Simulation summary

DFT (r2SCAN) run on FeHfSi2 (Immm), (011) slab, outermost layer Si, subsurface Fe and, on the other side, outermost layer Hf, subsurface Si finished: surface energy averaged over both terminations = 2.13 J/m2, mean tensile surface stress τ (in-plane average) = 1.4 N/m
DFT (r2SCAN) run on hexagonal WSi2, (10-11) slab, outermost layer a half-occupied layer of Si, subsurface Si finished: surface energy averaged over both terminations = 1.98 J/m2, mean tensile surface stress τ (in-plane average) = 2.8 N/m
r2SCAN+rVV10 run on La5Sb3Br (P6_3/mcm), (10-10) slab, outermost layer LaSbBr, subsurface La and, on the other side, outermost layer La, subsurface La and Sb finished: surface energy averaged over both terminations = 0.94 J/m2, mean tensile surface stress τ (in-plane average) = 0.6 N/m
DFT (r2SCAN) run on A15 SnTa3, (110) slab, outermost layer Sn, subsurface Ta and, on the other side, outermost layer Ta, subsurface Ta and Ta finished: surface energy averaged over both terminations = 2.22 J/m2, mean tensile surface stress τ (in-plane average) = 3.8 N/m
DFT (r2SCAN) run on SrAu2Si2 (I4/mmm), (001) surface, ending in Sr over Si and, on the other side, ending in Si over 2 Au finished: surface energy averaged over both terminations = 1.28 J/m2, mean tensile surface stress τ (in-plane average) = -0.4 N/m
DFT (r2SCAN) run on Rh3La4 (I-43d), (211) slab, outermost layer a half-occupied layer of La, subsurface La and Rh finished: surface energy averaged over both terminations = 0.95 J/m2, mean tensile surface stress τ (in-plane average) = 1.3 N/m
DFT (r2SCAN) run on SnAu2Gd2 (P4/mbm), (110) slab, outermost layer a half-occupied layer of Gd, subsurface 2 Sn and, on the other side, outermost layer a half-occupied layer of Gd, subsurface Au finished: surface energy averaged over both terminations = 1.15 J/m2, mean tensile surface stress τ (in-plane average) = 1.2 N/m
DFT (r2SCAN) run on ordered MnGa0.25Al0.75 (Pmmm), (001) slab, outermost layer MnAl, subsurface MnAl and MnAl and, on the other side, outermost layer MnGa, subsurface MnAl finished: surface energy averaged over both terminations = 1.57 J/m2, mean tensile surface stress τ (in-plane average) = 1.3 N/m
DFT (r2SCAN) run on Nd10Au3As8O10 (I4/m), (001) surface, ending in Au3As8 over Nd and, on the other side, ending in Nd over 4 Nd finished: surface energy averaged over both terminations = 1.38 J/m2, mean tensile surface stress τ (in-plane average) = 0.6 N/m
DFT (r2SCAN) run on Pd4SrF12 (Im-3), (110) slab, outermost layer 2 F, subsurface 2 F and F and, on the other side, outermost layer F, subsurface 2 Pd finished: surface energy averaged over both terminations = 0.51 J/m2, mean tensile surface stress τ (in-plane average) = -0.4 N/m
DFT (r2SCAN) run on ZnAu2AgMg2Sc2 (P-4m2), (101) slab, outermost layer a half-occupied layer of AgZn, subsurface 2 Sc and, on the other side, outermost layer a half-occupied layer of AgZn, subsurface 2 Mg finished: surface energy averaged over both terminations = 1.27 J/m2, mean tensile surface stress τ (in-plane average) = 1.3 N/m
DFT (r2SCAN) run on Ga2Sc6CO (P4/mmm), (101) slab, outermost layer ScO (out of Sc2O), subsurface ScGa and, on the other side, outermost layer Sc (out of Sc2O), subsurface ScGa finished: surface energy averaged over both terminations = 1.65 J/m2, mean tensile surface stress τ (in-plane average) = 1.3 N/m
DFT (r2SCAN) run on TiBi3O7 (C222_1), (111) slab, outermost layer O, subsurface Ti and, on the other side, outermost layer O, subsurface O and Bi2O finished: surface energy averaged over both terminations = 0.55 J/m2, mean tensile surface stress τ (in-plane average) = -0.3 N/m
DFT (r2SCAN) run on CuNi3 (P-6m2), (10-11) slab, outermost layer Ni, subsurface Ni and Ni and, on the other side, outermost layer Cu, subsurface Ni finished: surface energy averaged over both terminations = 2.20 J/m2, mean tensile surface stress τ (in-plane average) = 1.7 N/m
DFT (r2SCAN) run on La2MnIr3 (R-3m), (0001) surface, ending in Mn over La and, on the other side, ending in La over 3 Ir finished: surface energy averaged over both terminations = 1.54 J/m2, mean tensile surface stress τ (in-plane average) = 3.1 N/m
DFT (r2SCAN) run on Ru4YP12 (Im-3), (211) slab, outermost layer P, subsurface YRu2 and, on the other side, outermost layer P, subsurface P, P, P and Ru2P2 finished: surface energy averaged over both terminations = 1.65 J/m2, mean tensile surface stress τ (in-plane average) = -0.1 N/m
DFT (r2SCAN) run on AlHfSc2C (P4/mmm), (100) slab, outermost layer ScHfC, subsurface ScAl and, on the other side, outermost layer ScAl, subsurface ScHfC finished: surface energy averaged over both terminations = 1.61 J/m2, mean tensile surface stress τ (in-plane average) = 1.4 N/m
DFT (r2SCAN) run on Sc2PtZn (Fm-3m), (111) surface, ending in Zn over Sc and, on the other side, ending in Sc over Pt finished: surface energy averaged over both terminations = 1.48 J/m2, mean tensile surface stress τ (in-plane average) = 2.2 N/m
DFT (r2SCAN) run on Sr3Hg2 (P4/mbm), (110) surface, ending in Hg over 2 Sr and, on the other side, ending in Sr over Sr2Hg2 finished: surface energy averaged over both terminations = 0.51 J/m2, mean tensile surface stress τ (in-plane average) = 0.6 N/m
DFT (r2SCAN) run on ordered Ba0.5Sr0.5AgSeF (P4mm), (001) slab, outermost layer a half-occupied layer of Ba, subsurface 2 F and, on the other side, outermost layer a half-occupied layer of Ba, subsurface Se finished: surface energy averaged over both terminations = 0.88 J/m2, mean tensile surface stress τ (in-plane average) = 0.0 N/m
DFT (r2SCAN) run on Ta4C3 (R3m), (0001) slab, outermost layer Ta, subsurface C and, on the other side, outermost layer Ta, subsurface C, Ta and C finished: surface energy averaged over both terminations = 2.81 J/m2, mean tensile surface stress τ (in-plane average) = 2.2 N/m
DFT (r2SCAN) run on Ru3ZrC (Pm-3m), (110) slab, outermost layer ZrRuC, subsurface 2 Ru and, on the other side, outermost layer 2 Ru, subsurface ZrRuC finished: surface energy averaged over both terminations = 2.91 J/m2, mean tensile surface stress τ (in-plane average) = 2.2 N/m
DFT (r2SCAN) run on Pt6HfMg (P4/mmm), (001) slab, outermost layer MgPt, subsurface 2 Pt and, on the other side, outermost layer 2 Pt, subsurface HfPt finished: surface energy averaged over both terminations = 1.97 J/m2, mean tensile surface stress τ (in-plane average) = 1.3 N/m
DFT (r2SCAN) run on Sr3Fe2RuO9 (P-3m1), (01-12) surface, ending in half a plane of O over SrRu0.5O (out of SrRuO), half a plane of O and SrFeO and, on the other side, ending in half a plane of O over 0.5 Ru (out of SrRuO), half a plane of O and SrFeO finished: surface energy averaged over both terminations = 1.16 J/m2, mean tensile surface stress τ (in-plane average) = 1.0 N/m
DFT (r2SCAN) run on PdLi3 (Fm-3m), (111) slab, outermost layer Li, subsurface Li and Pd and, on the other side, outermost layer Li, subsurface Pd finished: surface energy averaged over both terminations = 0.71 J/m2, mean tensile surface stress τ (in-plane average) = 0.8 N/m
DFT (r2SCAN) run on AgLa3 (P4/mmm), (001) slab, outermost layer La, subsurface Ag and, on the other side, outermost layer La, subsurface La and Ag finished: surface energy averaged over both terminations = 0.67 J/m2, mean tensile surface stress τ (in-plane average) = 0.5 N/m
DFT (r2SCAN) run on Th6Mn23-type Fe23Zr6, (110) slab, outermost layer Zr2Fe11, subsurface 2 Fe and, on the other side, outermost layer 2 Fe, subsurface 2 Zr finished: surface energy averaged over both terminations = 2.39 J/m2, mean tensile surface stress τ (in-plane average) = 1.6 N/m
DFT (r2SCAN) run on Cu4Si (I4/m), (110) slab, outermost layer Cu, subsurface Si and, on the other side, outermost layer Cu, subsurface Cu finished: surface energy averaged over both terminations = 1.72 J/m2, mean tensile surface stress τ (in-plane average) = 0.8 N/m
DFT (r2SCAN) run on Co2Y3Ge4 (C2/m), (001) slab, outermost layer a half-occupied layer of Ge, subsurface Y finished: surface energy averaged over both terminations = 1.23 J/m2, mean tensile surface stress τ (in-plane average) = 1.5 N/m
DFT (r2SCAN) run on Cr5Si3B (P6_3/mcm), (0001) slab, outermost layer Cr3Si3, subsurface Cr2B and, on the other side, outermost layer Cr2B, subsurface Cr3Si3 finished: surface energy averaged over both terminations = 2.24 J/m2, mean tensile surface stress τ (in-plane average) = 0.2 N/m
r2SCAN+rVV10 run on Na2YbCdSb2 (Pmc21), (001) surface, ending in half a plane of Na over Cd and, on the other side, ending in half a plane of Na over Yb finished: surface energy averaged over both terminations = 0.72 J/m2, mean tensile surface stress τ (in-plane average) = 0.0 N/m
DFT (r2SCAN) run on hexagonal Pd2Ge, (0001) slab, outermost layer Pd3Ge2, subsurface Pd3Ge and, on the other side, outermost layer Pd3Ge, subsurface Pd3Ge2 finished: surface energy averaged over both terminations = 1.40 J/m2, mean tensile surface stress τ (in-plane average) = 0.6 N/m